Calculated properties

## TaN (space group P-6m2), Cr interstitial defect (Cr_i)
r2SCAN results
partial charge on chromium from Bader analysis: 0.08 e
Cr site moment, m(Cr): 0 μ_B
relaxation volume ΔV_rel: 16.6 Å3
shortest Cr-N interatomic distance: 1.72 Å

## the gas-phase ion-pair formation e⁻ + BMe2(tBu) → BMe2⁺ + tBu⁻ + e⁻
ωB97M-V//ωB97X-D3(BJ) results
remark: not checked against measurements
Eth (thermochemical, 0 K): 10.03 eV

## a-GaZnO (Ga:Zn = 5:1), O atom (bonded to 3 Ga at 1.86 to 1.97 Å), defect-free, quenched sample 3
LAK on r²SCAN geometries results
remark: such values missed their lab check; a learned potential made the glass
oxygen-17 quadrupolar coupling C_Q: 4.86 MHz

## the aqueous cleavage of the Si-Ge bond of Si(GeH3)3-GeH3 (a cluster model of SiGe) by acid hydrolysis with H3O⁺, 3 further explicit waters, etchant at 1 mol/L, direct path with no adduct
r²SCAN-D4/SMD//B3LYP-D4 results
remark: this method missed its lab check; probably too high, as the hydronium must stay beside the bond
ΔG(separated reactants → reactant complex) at 25 °C: 31.6 kJ mol⁻¹
G_rel of the TS (Si–O formation + Si–Ge scission + 2 H transfers, 25 °C, zero at isolated reactants): 189.8 kJ mol⁻¹
G_rel of the product complex (25 °C, reference: infinitely separated reactants): 14.4 kJ mol⁻¹

## fluorinated anatase TiO2 (101) with 5.2 terminal F per nm² plus 5.2 bridging F per nm², C atom (bonded to 3 H and C; one of 2 alike) of intact adsorbed iPrOH, coverage 0.86 per nm²
r²SCAN on r²SCAN+rVV10 geometries results
initial-state Bader charge of C (no core hole): 0.05 e
final-state Bader charge of C, including the core-hole charge: -1.12 e
adsorbate Bader electron gain in the core-hole state (overstates charge transfer): 0.09
initial-state C 1s CLS range over like atoms (max − min): 0.09 eV

## stepped V(110) surface with a single Cu adatom at a close-packed step
r²SCAN+rVV10 results
remark: this method missed its lab check on metal adatoms
Ead at the lower side of the step edge (isolated-atom reference, negative = stable): -4.161 eV

## diamond cubic Si (space group Fd-3m), Se on Si's site next to Sn on Si's site, in its lowest form at each charge
HSE06 results
relaxation volume in charge state +1 with the Fermi level at the valence band maximum: 16.2 Å3
relaxation volume for q = +1, EF at the CBM: 13.3 Å3
gradient of formation energy against tensile biaxial strain, (001) plane, charge +1, p-type limit (EF at VBM): -124 meV/%
strain sensitivity of the defect formation energy under [110] uniaxial tensile stress, signed minimum over orientations (q = +1, Fermi level at VBM): -70 meV/%
upper limit over orientations of the formation energy vs. tensile strain slope, uniaxial stress along [110], charge +1, Fermi energy at the valence band edge: -47 meV/%

## amorphous Ga-Zn oxide (Ga:Zn = 1:2), Zn atom (bonded to 5 O at 1.94 to 2.23 Å), defect-free, quenched sample 4
LAK on r²SCAN geometries results
remark: such values missed their lab check; a learned potential made the glass
C_Q(⁶⁷Zn): 28.8 MHz

## monoclinic HfO2, Sr–N defect pair (Sr_Hf–N_O), charge +3, on the O site with 3 Hf at 2.04 to 2.14 Å
r2SCAN results
Bader effective charge of an individual O atom at a distance of 3.2 Å from the defect center: -1.32 e
Bader effective charge of an individual O atom at a distance of 3.3 Å from the defect center: -1.36 e
Bader effective charge of an individual O atom at a distance of 3.6 Å from the defect center: -1.32 e
Bader effective charge of an individual Hf atom at a distance of 3.6 Å from the defect center: 2.59 e
Bader effective charge of an individual Hf atom at a distance of 3.7 Å from the defect center: 2.64 e
O Bader charge averaged over 2 atoms located 4.2 Å from the center of the defect: -1.27 e

## HfSSe (S-Hf-Se from the bottom) on ZrS2 bilayer in AbC AbC stacking, sites lettered from the bottom, anions in capitals, strained to a common lattice
LDA results
remark: not checked against measurements
interlayer spacing d (between the facing atomic planes): 2.783 Å
ΔV (top vacuum − bottom vacuum): 8.1 mV
rigid-layer shear mode frequency: 19.6 cm^-1
interlayer breathing mode frequency in the rigid-layer approximation: 39.8 cm^-1

## monoclinic ZrO2 (space group P21/c), Ca on Zr's site next to Cl on O's site, charge -2, spin 1/2, on the O site with 3 Zr at a mean 2.09 Å, about C1 symmetry, nucleus: Zr with 7 O at 2.06 to 2.29 Å, 5.56 Å from the atom with the most spin
HSE06 results
remark: hardly checked against measurements for such a metal; much of the isotropic part may be the PAW potential's error; the isotropic part is numerically unsure by about 3 MHz; the orbital term is left out, and may be large; the isotropic part lacks core polarization
⁹¹Zr principal hyperfine coupling constant of smallest magnitude: -4.69 MHz
intermediate-magnitude principal value of the ⁹¹Zr hyperfine tensor: -5.51 MHz
⁹¹Zr principal hyperfine coupling constant of largest magnitude: -5.84 MHz

## individual Sb atom on the (111) surface of Pt
r²SCAN+rVV10 results
remark: the program warned about an electronic state
distance to the closest Pt atom at the energetically most favorable site: 2.56 Å
height above the topmost atom of the clean surface at the most stable adsorption site: 2.02 Å
Bader charge at the most stable site: 0.80 e
adatom local spin magnetic moment, magnitude, by Hirshfeld analysis at the energetically most favorable site: 0.00 μ_B
ΔE_hcp-fcc: 0.026 eV

## substrate-free Hf0.5Zr0.5O2 film 8 cation layers thick, cut parallel to the (101) plane of the non-polar Pbcn crystal, indexed on a 4.9 × 5.7 × 5.2 Å cell, Hf and Zr in alternate planes, with 2 H2O taken up on each face per 41 Å² cell
r²SCAN+rVV10 results
remark: the same calculation in HSE06 missed its lab check; it may have no barrier to the lower form; sensitive to the arrangement of H; only metastable; the k-mesh can miss a band edge
ionization energy from the bulk VBM at the surface with the higher vacuum level: 7.03 eV
ionization energy from the bulk VBM at the surface with the lower vacuum level: 6.91 eV

## ordered Mg0.5Zn0.5O (space group Pmc2_1), P dopant on an O site (P_O), an ordered alloy, on the 2a site with 2 Mg + 2 Zn neighbours at a mean 1.98 Å, with the pure elements as reservoirs
HSE06 results
remark: not checked against measurements
ΔEf(q = -1) with the Fermi energy at the VBM: 9.06 eV

## normal spinel Al2MgO4, Li dopant on an Al site (Li_Al)
r2SCAN results
Bader charge on Li for defect charge state q = -2: 0.89 e

## wurtzite AlN (space group P63mc), B on Al's site next to Sc on Al's site, charge -1, spin 1/2, about C1 symmetry, nucleus: N with 4 Al at 1.88 to 1.93 Å, 3.54 Å from the atom with the most spin
HSE06 results
integrated p spin density inside the atomic PAW sphere: 0.019 electrons